r2SCAN shifted to the HSE06 gap gives Cs2CeF6 in P-3m1 an ordinary refractive index at 589 nm of 1.56 and a c-axis refractive index at 589 nm of 1.53.
r2SCAN shifted to the HSE06 gap gives LaAg2BiO2S2 in P4mm an ordinary refractive index at 589 nm of 2.90 and a c-axis refractive index at 589 nm of 2.95.
r2SCAN+rVV10 shifted to the HSE06 gap gives triclinic C10H8N14O10 in P-1, triclinic a refractive index at 589 nm for light polarized at 24° to a of 1.69, a refractive index at 589 nm for light polarized at 9° to b of 1.99 and a RI at 589 nm (33° from the c axis) of 2.07.
r2SCAN+rVV10 shifted to the HSE06 gap gives monoclinic C20H8Cl2N4O4 in P2_1/c, monoclinic a RI at 589 nm (21° from the c axis) of 1.58, a real part of the refractive index for E ∥ b at 589 nm of 2.20 and a refractive index at 589 nm for light polarized at 25° to a of 2.22.
r2SCAN+U shifted to the HSE06 gap predicts that BaMgVF6 in P-31c has an ordinary refractive index at 589 nm of 1.46 and a c-axis refractive index at 589 nm of 1.47.
r2SCAN+rVV10 shifted to the HSE06 gap predicts that rhombohedral NaTlIBr in R3m, rhombohedral has an ordinary refractive index at 589 nm of 2.14 and a c-axis refractive index at 589 nm of 2.26.
r2SCAN shifted to the HSE06 gap predicts that SrCuCrS3 in P21/m has a refractive index at 589 nm for light polarized at 23° to a of 2.86, a real part of the refractive index for E ∥ b at 589 nm of 3.07 and a RI at 589 nm (40° from the c axis) of 3.31.
r2SCAN shifted to the HSE06 gap predicts that tetragonal Fr2(HF2)F2 in P4/mmm, tetragonal has an ordinary refractive index at 589 nm of 1.46 and a c-axis refractive index at 589 nm of 1.67.
r2SCAN shifted to the HSE06 gap predicts that monoclinic Sr2ZnF6 in P2_1/c, monoclinic has a RI at 589 nm (23° from the c axis) of 1.46, a refractive index at 589 nm for light polarized at 55° to a of 1.47 and a real part of the refractive index for E ∥ b at 589 nm of 1.48.
r2SCAN shifted to the HSE06 gap predicts that rhombohedral Li4Tb3BiSe8 in R-3m, rhombohedral has an ordinary refractive index at 589 nm of 2.94 and a c-axis refractive index at 589 nm of 2.78.
r2SCAN+U shifted to the HSE06 gap gives monoclinic AgFeP2O7 in P2_1/c, monoclinic a refractive index (589 nm, nearly ⊥ bc plane) of 1.83, a RI at 589 nm (8° from the c axis) of 1.85 and a real part of the refractive index for E ∥ b at 589 nm of 1.85.
r2SCAN shifted to the HSE06 gap gives monoclinic BiCuTeO6 in P2/c, monoclinic a refractive index (589 nm, nearly ⊥ bc plane) of 2.51, a RI at 589 nm (4° from the c axis) of 3.12 and a real part of the refractive index for E ∥ b at 589 nm of 3.22.
r2SCAN+U shifted to the HSE06 gap gives rhombohedral Mg4Mn9O13 in R3m, rhombohedral an ordinary refractive index at 589 nm of 2.01 and a c-axis refractive index at 589 nm of 2.03.
r2SCAN shifted to the HSE06 gap gives trigonal Rb3YSb2O6 in P-3m1, trigonal an ordinary refractive index at 589 nm of 1.93 and a c-axis refractive index at 589 nm of 1.84.
r2SCAN+rVV10 shifted to the HSE06 gap gives monoclinic AcGaS3 in C2/m, monoclinic a RI at 589 nm (35° from the c axis) of 2.45, a real part of the refractive index for E ∥ b at 589 nm of 2.53 and a refractive index at 589 nm for light polarized at 36° to a of 2.56.
r2SCAN+rVV10 shifted to the HSE06 gap gives orthorhombic Rb2AuTaS4 in Fddd, orthorhombic an a-axis refractive index at 589 nm of 2.47, a real part of the refractive index for E ∥ b at 589 nm of 2.33 and a c-axis refractive index at 589 nm of 2.31.